Relaxed structures from a DFT study of Li on Zn's site at the Zn core of the 30° Shockley partial in ZnS (F-43m)

They can include metastable forms and reference structures, such as a clean host or a free molecule. Learned potentials proposed many of the starting structures, and made any amorphous part.

The defect in the dipole's cell (LiS288Zn287, charge +1), relaxed in r2SCAN:
576
Lattice="20.4859 -18.6917 0.9476 19.2474 18.6917 -1.1336 0 0 15.2456" pbc="T T T"
Zn 12.67 9.694 -0.469
Zn 25.898 9.747 -0.527
S 12.692 12.04 -0.473
S 25.89 12.066 -0.49
S 21.55 5.83 -0.363
Zn 17.106 6.578 -0.365
Zn 23.734 6.629 -0.422
S 17.096 8.915 -0.403
S 23.709 8.952 -0.443
Zn 19.297 9.707 -0.397
S 19.313 12.042 -0.382
Zn 14.908 12.81 -0.396
Zn 21.511 12.839 -0.409
Zn 21.617 3.503 -0.276
S 21.558 15.173 -0.348
Zn 17.17 15.944 -0.31
S 24.017 -0.4 -0.071
Zn 19.622 0.385 -0.087
Zn 26.154 0.439 -0.104
Zn 13.016 0.358 0.035
S 22.007 -3.502 0.099
Zn 17.577 -2.737 0.108
Zn 24.205 -2.737 0.114
S 15.396 -3.528 0.194
S 28.751 -3.44 0.212
Zn 15.452 -5.856 0.264
Zn 28.743 -5.812 0.297
S 13.267 -6.656 0.375
Zn 11.03 -2.835 0.472
Zn 30.997 -2.716 0.528
Zn 8.843 -5.874 0.553
S 8.833 -3.557 0.628
S 35.445 -3.549 0.616
Zn 4.507 -2.713 0.732
Zn 35.593 0.362 0.743
S 11.025 -0.557 0.775
S 4.622 -0.377 0.827
S 31.143 -0.391 0.809
S 37.793 -0.412 0.756
Zn 8.948 0.413 0.815
Zn 2.438 0.409 0.895
S 35.763 2.702 0.98
S 9.295 2.713 1.148
Zn 4.827 3.526 1.067
Zn 31.493 3.608 1.09
S 31.441 5.914 1.199
Zn 7.112 6.62 1.219
Zn 29.255 0.618 1.347
S 29.261 2.874 1.37
Zn 11.559 3.398 1.431
S 11.557 5.762 1.399
Zn 27.024 6.674 1.359
S 13.776 8.903 1.444
S 27.007 8.984 1.37
Zn 24.799 12.852 1.426
S 18.238 5.819 1.547
S 24.849 5.855 1.483
Zn 13.767 6.555 1.487
Zn 20.432 6.606 1.54
S 20.409 8.936 1.508
Zn 15.984 9.686 1.499
Zn 22.602 9.73 1.468
S 16.009 12.026 1.51
S 22.606 12.058 1.49
Zn 18.214 12.819 1.527
S 16.119 2.701 1.601
S 22.732 2.717 1.641
Zn 18.31 3.49 1.632
Zn 24.891 3.536 1.563
S 18.269 15.155 1.588
Zn 20.473 15.961 1.568
S 20.724 -0.4 1.84
S 27.301 -0.378 1.834
Zn 16.378 0.382 1.841
Zn 22.895 0.393 1.819
S 14.233 -0.432 1.916
S 23.097 -15.948 2.011
S 18.687 -3.508 2.023
S 25.358 -3.485 2.037
Zn 20.877 -2.732 1.993
Zn 18.704 -15.185 2.053
S 18.773 -12.848 2.129
S 25.379 -12.827 2.098
Zn 20.972 -12.058 2.096
S 20.994 -9.72 2.122
Zn 23.196 -8.942 2.12
S 23.191 -6.6 2.091
Zn 18.752 -5.841 2.102
Zn 25.396 -5.834 2.121
Zn 14.302 -2.757 2.109
Zn 27.572 -2.738 2.076
Zn 14.408 -12.046 2.215
S 27.624 -9.722 2.176
Zn 16.587 -8.948 2.177
S 16.557 -6.619 2.171
S 29.854 -6.605 2.221
S 14.389 -9.724 2.267
Zn 29.84 -8.965 2.27
Zn 12.171 -5.946 2.307
S 12.167 -3.648 2.314
Zn 9.966 -8.959 2.395
S 9.951 -6.644 2.442
Zn 32.081 -5.868 2.376
S 32.119 -3.521 2.433
Zn 34.355 -2.757 2.519
Zn 7.769 -2.72 2.546
S 5.576 -3.513 2.627
S 7.815 -0.387 2.676
S 34.489 -0.417 2.678
Zn 32.34 0.418 2.666
Zn 38.896 0.389 2.659
S 1.352 -0.392 2.802
Zn 5.669 0.427 2.761
Zn 34.696 3.503 2.884
S 32.484 2.733 3.002
S 5.927 2.752 2.978
Zn 8.169 3.493 3.046
S 8.216 5.836 3.133
Zn 30.347 6.674 3.113
S 10.458 8.924 3.242
Zn 28.129 3.633 3.272
S 28.138 5.926 3.261
Zn 10.445 6.567 3.286
Zn 12.672 9.688 3.343
Zn 25.898 9.749 3.286
S 12.695 12.036 3.34
S 25.891 12.068 3.321
S 12.764 2.667 3.382
S 14.907 5.802 3.405
S 21.549 5.831 3.45
Zn 17.112 6.584 3.446
Zn 23.732 6.63 3.391
S 17.098 8.919 3.409
S 23.709 8.953 3.369
Zn 19.299 9.709 3.414
S 19.314 12.043 3.43
Zn 14.912 12.807 3.413
Zn 21.512 12.839 3.403
S 26.006 2.749 3.477
Zn 14.966 3.468 3.481
Zn 21.615 3.504 3.538
S 21.558 15.172 3.466
Zn 17.18 15.939 3.499
S 19.435 2.711 3.555
S 24.018 -0.4 3.742
Zn 19.618 0.387 3.739
Zn 26.152 0.442 3.711
S 11.014 -0.568 3.817
S 17.444 -0.404 3.779
Zn 13.098 0.374 3.773
Zn 21.999 -15.169 3.922
S 22.008 -3.503 3.907
Zn 17.579 -2.733 3.928
Zn 24.206 -2.737 3.924
S 19.796 -15.966 3.953
S 22.07 -12.832 3.997
Zn 17.68 -12.067 4.039
Zn 24.278 -12.052 4.006
S 24.308 -9.708 4.028
Zn 19.885 -8.951 4.028
S 19.867 -6.615 4.006
S 26.53 -6.584 4.038
Zn 22.065 -5.841 3.99
S 15.397 -3.523 4.026
S 28.756 -3.435 4.022
S 15.481 -12.857 4.108
S 17.687 -9.733 4.074
Zn 26.519 -8.937 4.073
Zn 15.451 -5.852 4.083
Zn 28.745 -5.814 4.108
Zn 13.289 -8.97 4.188
S 13.267 -6.652 4.222
Zn 11.039 -2.832 4.191
S 11.076 -9.706 4.293
Zn 31.005 -2.759 4.331
Zn 8.845 -5.87 4.358
S 8.84 -3.551 4.422
S 35.448 -3.543 4.426
Zn 4.508 -2.717 4.549
S 31.195 -0.393 4.605
S 37.788 -0.412 4.556
Zn 9.037 0.394 4.552
Zn 35.608 0.38 4.587
S 4.615 -0.381 4.67
Zn 2.435 0.41 4.723
S 35.754 2.711 4.791
Zn 4.823 3.527 4.886
Zn 31.478 3.589 4.92
S 9.317 2.696 4.953
S 31.445 5.892 5
Zn 7.109 6.625 5.032
Zn 29.271 0.619 5.137
S 29.257 2.868 5.172
Zn 11.572 3.399 5.235
S 11.56 5.761 5.209
Zn 27.022 6.679 5.176
S 27.01 8.99 5.184
Zn 24.805 12.858 5.238
S 24.849 5.857 5.296
Zn 13.77 6.553 5.299
S 13.777 8.901 5.256
S 20.408 8.935 5.32
Zn 15.984 9.687 5.311
Zn 22.602 9.732 5.28
S 16.008 12.028 5.321
S 22.61 12.061 5.302
Zn 18.214 12.817 5.339
S 16.105 2.698 5.416
Zn 18.302 3.483 5.446
Zn 24.892 3.54 5.377
S 18.234 5.815 5.36
Zn 20.429 6.605 5.352
S 18.266 15.154 5.401
Zn 20.47 15.958 5.381
S 22.734 2.718 5.453
S 27.326 -0.382 5.64
Zn 22.905 0.395 5.634
S 14.119 -0.415 5.747
S 20.738 -0.403 5.651
Zn 16.304 0.376 5.662
S 23.094 -15.947 5.826
S 18.695 -3.514 5.834
S 25.36 -3.484 5.848
Zn 20.883 -2.735 5.804
Zn 18.709 -15.181 5.862
S 18.767 -12.846 5.939
S 25.378 -12.826 5.914
Zn 20.97 -12.058 5.905
S 20.991 -9.72 5.933
Zn 23.195 -8.942 5.93
S 23.19 -6.6 5.902
Zn 18.756 -5.846 5.912
Zn 25.395 -5.835 5.933
Zn 14.278 -2.743 5.921
Zn 27.576 -2.747 5.893
Zn 14.413 -12.062 6.025
S 27.623 -9.719 5.987
Zn 16.591 -8.956 5.987
S 16.564 -6.628 5.98
S 29.854 -6.605 6.033
S 14.396 -9.744 6.075
Zn 29.84 -8.967 6.082
Zn 12.146 -5.864 6.122
S 12.1 -3.535 6.131
Zn 9.968 -8.944 6.209
Zn 32.082 -5.875 6.188
S 32.119 -3.521 6.243
S 9.948 -6.628 6.255
Zn 34.358 -2.766 6.335
S 5.595 -3.504 6.438
Zn 7.8 -2.729 6.356
S 7.943 -0.39 6.465
S 34.503 -0.422 6.494
Zn 32.368 0.428 6.52
Zn 38.883 0.391 6.472
S 1.333 -0.395 6.613
Zn 5.753 0.411 6.561
Zn 34.702 3.513 6.71
S 5.944 2.742 6.784
S 32.489 2.738 6.818
Zn 8.18 3.492 6.846
S 8.219 5.834 6.939
Zn 30.35 6.663 6.92
Zn 28.131 3.622 7.095
S 28.141 5.916 7.069
Zn 10.447 6.565 7.096
S 10.458 8.922 7.053
Zn 25.895 9.749 7.098
S 25.888 12.067 7.134
S 12.739 2.649 7.201
S 14.9 5.792 7.219
Zn 23.73 6.63 7.204
S 17.096 8.915 7.22
S 23.707 8.953 7.181
Zn 12.672 9.686 7.154
Zn 19.296 9.707 7.226
S 12.695 12.033 7.151
S 19.313 12.042 7.242
Zn 14.911 12.806 7.228
Zn 21.511 12.839 7.214
S 26.009 2.743 7.287
Zn 14.95 3.453 7.298
Zn 21.616 3.504 7.349
S 21.548 5.83 7.261
Zn 17.106 6.578 7.257
S 21.558 15.172 7.275
Zn 17.178 15.938 7.315
S 19.436 2.71 7.364
Zn 19.621 0.385 7.537
Zn 26.168 0.435 7.527
S 17.449 -0.409 7.56
S 24.028 -0.4 7.554
Zn 21.994 -15.168 7.735
S 22.009 -3.502 7.721
Zn 17.576 -2.738 7.73
Zn 24.206 -2.738 7.736
Zn 13.015 0.358 7.658
S 19.789 -15.966 7.764
S 22.066 -12.832 7.808
Zn 24.274 -12.05 7.818
S 24.306 -9.707 7.839
Zn 19.885 -8.95 7.841
S 19.866 -6.614 7.821
S 26.528 -6.586 7.85
Zn 22.065 -5.841 7.803
S 15.395 -3.529 7.817
S 28.755 -3.442 7.836
S 15.481 -12.852 7.926
Zn 17.683 -12.064 7.854
S 17.686 -9.731 7.89
Zn 26.518 -8.939 7.886
Zn 15.452 -5.858 7.886
Zn 28.744 -5.82 7.924
Zn 13.289 -8.977 7.984
S 13.267 -6.659 7.998
S 11.077 -9.717 8.099
Zn 11.029 -2.834 8.095
Zn 31.004 -2.768 8.149
Zn 8.842 -5.873 8.177
S 35.446 -3.545 8.241
S 8.832 -3.556 8.252
Zn 4.508 -2.714 8.355
S 11.025 -0.557 8.399
S 4.623 -0.377 8.449
S 31.199 -0.403 8.387
S 37.79 -0.414 8.371
Zn 8.948 0.413 8.438
Zn 35.611 0.377 8.424
Zn 2.44 0.41 8.516
S 35.754 2.709 8.607
Zn 4.827 3.525 8.689
S 9.294 2.713 8.771
Zn 31.48 3.588 8.754
S 31.446 5.892 8.811
Zn 7.111 6.617 8.841
Zn 29.291 0.605 8.984
S 29.262 2.858 8.989
S 11.556 5.761 9.022
Zn 27.021 6.673 8.985
S 27.006 8.983 8.993
Zn 11.559 3.397 9.054
S 24.848 5.852 9.106
Zn 13.767 6.554 9.111
S 13.775 8.902 9.07
S 20.407 8.936 9.131
Zn 15.983 9.686 9.122
Zn 22.601 9.73 9.092
S 16.008 12.026 9.133
S 22.605 12.059 9.114
Zn 24.798 12.853 9.05
S 16.117 2.701 9.224
Zn 24.892 3.534 9.189
S 18.237 5.82 9.17
Zn 20.431 6.606 9.164
Zn 18.214 12.819 9.151
S 18.269 15.155 9.213
Zn 20.473 15.96 9.192
S 22.733 2.716 9.263
Zn 18.309 3.49 9.256
Zn 22.899 0.392 9.442
S 14.233 -0.433 9.538
S 20.726 -0.401 9.462
S 27.332 -0.388 9.455
Zn 16.377 0.382 9.464
S 23.095 -15.948 9.633
S 18.687 -3.51 9.646
Zn 20.877 -2.733 9.615
Zn 18.708 -15.182 9.68
S 25.378 -12.829 9.72
Zn 20.969 -12.059 9.719
S 20.99 -9.721 9.744
Zn 23.194 -8.944 9.743
S 23.188 -6.602 9.713
Zn 18.751 -5.843 9.724
Zn 25.393 -5.838 9.745
S 25.356 -3.487 9.658
Zn 14.302 -2.758 9.732
Zn 27.572 -2.755 9.71
S 18.767 -12.848 9.753
Zn 14.411 -12.052 9.845
S 27.622 -9.726 9.798
Zn 16.586 -8.952 9.801
S 16.556 -6.622 9.793
S 29.851 -6.614 9.845
S 14.388 -9.731 9.888
Zn 29.839 -8.973 9.893
Zn 12.17 -5.948 9.929
S 12.166 -3.649 9.937
Zn 9.964 -8.96 10.018
Zn 32.08 -5.882 10.001
S 9.95 -6.646 10.064
S 32.116 -3.536 10.052
Zn 34.351 -2.763 10.155
Zn 7.769 -2.72 10.17
S 5.575 -3.512 10.25
S 7.815 -0.387 10.299
S 34.498 -0.423 10.312
Zn 38.9 0.39 10.284
S 1.354 -0.393 10.421
Zn 5.668 0.427 10.385
Zn 32.357 0.416 10.356
Zn 34.699 3.503 10.535
S 32.488 2.732 10.64
S 5.926 2.752 10.6
Zn 8.168 3.492 10.669
Zn 30.351 6.665 10.735
S 8.216 5.834 10.756
Zn 28.137 3.626 10.912
S 28.141 5.92 10.878
Zn 10.444 6.565 10.91
S 10.457 8.921 10.866
Zn 25.897 9.748 10.909
S 25.891 12.068 10.943
S 12.763 2.667 11.005
S 14.907 5.802 11.029
Zn 23.732 6.629 11.015
S 17.097 8.919 11.032
S 23.708 8.953 10.992
Zn 12.67 9.691 10.969
Zn 19.298 9.709 11.038
S 12.691 12.037 10.969
Zn 14.908 12.808 11.039
Zn 21.51 12.84 11.027
S 26.012 2.742 11.096
Zn 14.966 3.468 11.104
S 21.548 5.83 11.072
Zn 17.111 6.584 11.069
S 19.313 12.043 11.054
S 21.556 15.172 11.09
Zn 17.171 15.943 11.125
S 19.435 2.711 11.177
Zn 21.615 3.504 11.16
Zn 26.166 0.432 11.337
S 11.014 -0.568 11.44
S 17.444 -0.405 11.401
S 24.025 -0.402 11.36
Zn 13.097 0.374 11.396
Zn 19.618 0.386 11.361
Zn 21.997 -15.171 11.546
S 22.007 -3.503 11.529
Zn 24.205 -2.739 11.548
S 19.793 -15.966 11.576
S 22.068 -12.834 11.619
Zn 24.276 -12.056 11.629
S 19.866 -6.615 11.629
Zn 22.064 -5.842 11.613
S 15.397 -3.524 11.648
S 28.731 -3.47 11.647
Zn 17.579 -2.734 11.55
S 15.481 -12.856 11.737
Zn 17.68 -12.066 11.669
S 17.686 -9.733 11.698
S 24.304 -9.713 11.65
Zn 19.885 -8.951 11.652
Zn 26.514 -8.946 11.697
S 26.519 -6.596 11.661
Zn 15.451 -5.853 11.706
Zn 28.735 -5.835 11.736
Zn 13.289 -8.972 11.812
S 13.267 -6.655 11.844
Zn 11.039 -2.833 11.813
S 11.077 -9.714 11.91
Zn 30.973 -2.765 11.941
Zn 8.844 -5.87 11.98
S 8.84 -3.551 12.045
S 35.445 -3.55 12.052
S 31.094 -0.445 12.101
Zn 4.506 -2.717 12.172
S 37.8 -0.412 12.172
Zn 9.036 0.394 12.176
S 4.614 -0.381 12.292
Zn 2.433 0.409 12.346
Zn 35.609 0.365 12.267
S 35.757 2.711 12.427
Zn 4.822 3.526 12.509
S 9.317 2.696 12.576
Zn 31.504 3.582 12.607
S 31.445 5.895 12.619
Zn 29.266 0.617 12.738
Zn 7.109 6.623 12.655
S 29.262 2.868 12.8
S 11.559 5.761 12.833
Zn 27.027 6.676 12.797
S 27.011 8.988 12.804
Zn 11.572 3.399 12.858
S 24.852 5.855 12.916
Zn 13.769 6.555 12.923
S 13.776 8.902 12.881
S 20.408 8.935 12.943
Zn 15.983 9.687 12.934
Zn 22.602 9.732 12.903
S 16.007 12.026 12.945
S 22.61 12.061 12.925
Zn 24.804 12.858 12.861
S 16.106 2.698 13.038
Zn 24.895 3.537 12.996
S 18.235 5.814 12.982
Zn 20.429 6.604 12.975
Zn 18.211 12.82 12.963
S 18.263 15.155 13.024
Zn 20.465 15.958 13.004
S 22.736 2.717 13.073
Zn 18.303 3.483 13.069
S 20.738 -0.403 13.271
S 27.319 -0.383 13.27
Zn 16.304 0.376 13.285
Zn 22.906 0.394 13.25
S 23.093 -15.948 13.448
Zn 20.883 -2.735 13.427
S 14.119 -0.416 13.369
Zn 18.701 -15.183 13.492
S 25.377 -12.827 13.536
Zn 20.97 -12.058 13.529
S 23.187 -6.601 13.525
Zn 18.756 -5.845 13.535
S 18.695 -3.513 13.457
S 25.354 -3.487 13.471
Zn 14.278 -2.743 13.543
Zn 27.571 -2.746 13.518
S 18.771 -12.846 13.564
S 20.991 -9.72 13.556
S 27.623 -9.721 13.61
Zn 16.591 -8.954 13.612
Zn 23.194 -8.943 13.553
S 16.564 -6.626 13.603
Zn 25.393 -5.837 13.557
Zn 14.411 -12.06 13.66
S 14.397 -9.74 13.698
Zn 29.841 -8.966 13.706
S 29.854 -6.608 13.658
Zn 12.147 -5.864 13.744
Zn 9.97 -8.948 13.829
Zn 32.077 -5.844 13.813
S 12.101 -3.535 13.753
S 9.949 -6.63 13.875
S 32.109 -3.502 13.864
Zn 7.8 -2.729 13.979
Zn 34.362 -2.714 13.959
S 5.595 -3.504 14.061
S 7.942 -0.39 14.088
S 34.5 -0.42 14.111
Li 32.309 0.401 14.096
Zn 38.88 0.385 14.098
S 1.335 -0.396 14.237
Zn 5.752 0.411 14.184
Zn 34.666 3.517 14.345
S 5.943 2.742 14.407
S 32.502 2.749 14.471
Zn 8.179 3.493 14.47
Zn 30.355 6.665 14.542
S 8.219 5.835 14.563
Zn 28.136 3.622 14.718
S 28.143 5.919 14.691
Zn 10.447 6.567 14.72
S 10.458 8.923 14.677
S 12.739 2.649 14.824
S 14.901 5.791 14.841
S 26.007 2.747 14.909
Zn 14.95 3.453 14.921
S 19.437 2.71 14.986
S 17.449 -0.409 15.183
S 19.793 -15.969 15.387
Zn 21.993 -15.17 15.358
S 22.068 -12.832 15.431
Zn 24.275 -12.049 15.441
S 19.867 -6.612 15.444
Zn 22.066 -5.84 15.426
Zn 17.686 -12.058 15.479
S 17.69 -9.725 15.513
S 24.307 -9.707 15.461
Zn 19.888 -8.947 15.464
Zn 26.518 -8.938 15.508
S 26.528 -6.586 15.472
S 15.492 -12.838 15.552
Zn 13.289 -8.974 15.607
S 11.077 -9.712 15.72
